[harmonic transition-state theory on rev-vdW-DF2] reaction MoH2Cp2* → MoH2(cyclo[CCHCHCHCH])(Cp)* + H* on Mo(110) precovered with 1.1 (Cp) per nm², in-plane cell area 1.75 nm² (remark: this method missed its lab check on clean surfaces' barriers; it may split as it lands; may be too fast, as any rise to the separated fragments isn't counted): decadic logarithm of the forward rate coefficient in s⁻¹ at 200 °C = 4.6, decadic logarithm of the forward rate coefficient in s⁻¹ at 300 °C = 6.1, decadic logarithm of the forward rate coefficient in s⁻¹ at 400 °C = 7.2
[harmonic transition-state theory on rev-vdW-DF2] reaction Ru(C6H6)* + O* → Ru* + cyclo[CH(O)CHCHCHCHCH]* on Ru(10-15) (remark: this method missed its lab check on barriers; the saddle is only one stage's, and another may be higher; DFT didn't follow the whole path): base-10 logarithm of the per-site forward rate constant in s⁻¹ at 200 °C and unit coverages = -11.9, base-10 logarithm of the per-site forward rate constant in s⁻¹ at 300 °C and unit coverages = -7.7, base-10 logarithm of the per-site forward rate constant in s⁻¹ at 400 °C and unit coverages = -4.8, lg(k_rev/s⁻¹) at 300 °C, site-normalised, unit coverages = 6.8